Formula, Case, Method, Remark, Fraction of sites with thermodynamically stable charge state 0 [%], Fraction of sites with thermodynamically stable charge state +2 [%]
"oxygen vacancy, low-density amorphous InGaZnO4, 4.75 g/cc", "26 sampled sites that can trap electrons, Fermi level at the conduction band minimum", HSE06 (relaxed in HSE06), a learned potential made the glass; not checked against measurements, 88, 12